First-principles data

PBEsol with spin–orbit coupling run on NiAs-type BiRh finished: plasma frequency along the a axis = 6.0 eV, plasma frequency ωp along c = 5.0 eV
HSE06 with spin–orbit coupling run on GaMgAgSe₃ (Cm, no. 8) finished: Seebeck coefficient α (undoped, direction of maximum σ, T = 900 K) = -214 μV/K, intrinsic thermopower along the second most conductive direction at 900 K = -672 μV/K, intrinsic thermopower along the third most conductive direction at 900 K = -741 μV/K
r²SCAN+U run on WBa₂F₈ (C2/m, no. 12) (remark: has imaginary modes) finished: maximum imaginary frequency in the phonon spectrum (given as negative) = -332 1/cm, phonon cutoff frequency = 633 1/cm
r²SCAN run on sodium tetrahydroxocuprate (Na₂Cu(OH)₄) (Pna2₁, no. 33) finished: √⟨u_a²⟩ of O at 298 K = 0.122 Å, RMS atomic displacement (O, b axis, 298 K) = 0.125 Å, root mean square atomic displacement (O, ∥ c, 298 K) = 0.101 Å, √⟨u_a²⟩ of H at 298 K = 0.182 Å, RMS atomic displacement (H, b axis, 298 K) = 0.187 Å, root mean square atomic displacement (H, ∥ c, 298 K) = 0.147 Å
r²SCAN run on Ho₂SiO₄Se (Pbcm, no. 57) finished: Ho root mean square displacement (1D RMSD) at 298 K = 0.073 Å, Si root mean square displacement (1D RMSD) at 298 K = 0.059 Å, O root mean square displacement (1D RMSD) at 298 K = 0.074 Å, Se root mean square displacement (1D RMSD) at 298 K = 0.084 Å
r²SCAN+rVV10 and r²SCAN run on ZnMgTeSe (R3m, no. 160) finished: Raman shift Δν̃ of the most intense peak = 146 1/cm, area percentage of the strongest Raman peak = 63, Raman efficiency of the strongest peak = 46 ×10⁻⁹ per cm per sr, spectrally integrated Raman efficiency (all bands) = 72 ×10⁻⁹ per cm per sr, mean optical dielectric constant = 5.83
r²SCAN run on DyCuW2O8 (P-1) finished: low-frequency dielectric constant = 17.6
r²SCAN+U+rVV10 and HSE06 run on FeAs₄F₁₈ (P2₁/c, no. 14) finished: highest polar longitudinal optical phonon frequency = 777 1/cm
r²SCAN run on TiRh4Zn2Al (P4/mmm) finished: ρa(300 K) = 7.1 μΩ cm, resistivity ρc at T = 300 K = 5.7 μΩ cm
r²SCAN run on YLF (lithium yttrium fluoride), T/K = 300 finished: lattice thermal conductivity (kL) = 5.7 W m⁻¹ K⁻¹, isotopically pure lattice thermal conductivity = 5.7 W m⁻¹ K⁻¹, κ_lat (grain size 100 nm) = 4.0 W m⁻¹ K⁻¹, phonon thermal diffusivity = 2.0 mm²/s, volumetric specific heat at constant volume = 2.91 MJ/(m³ K), heat-capacity-weighted relative anharmonic linewidth (% of phonon frequency) = 2.1; vs experiment: thermal conductivity = 6.3 W/(m K) (single crystal, 300 K)
r²SCAN run on monoclinic silver antimony disulfide (C2/c, no. 15) finished: Ag root mean square displacement (1D RMSD) at 0 K = 0.057 Å, Sb root mean square displacement (1D RMSD) at 0 K = 0.044 Å, S root mean square displacement (1D RMSD) at 0 K = 0.057 Å
r²SCAN and HSE06 run on LuGd₇O₁₂ (I2₁2₁2₁, no. 24) finished: highest polar longitudinal optical phonon frequency = 600 1/cm